DFT results

According to HISS+SOC, the (010) surface of Tl$_2$Cu$_2$HfSe$_4$ (C2/m, No. 12) (7.7 Å film) has a calculated direct band gap of 1.944 eV.
At the TASK level, a neutral P-on-In antisite (site 3 of 4) in In4AlP2As3 (P1) (30-atom cell) shows a calculated largest spacing between adjacent energy levels near the Fermi level of 0.605 eV and a calculated HOMO-LUMO gap of 0.605 eV.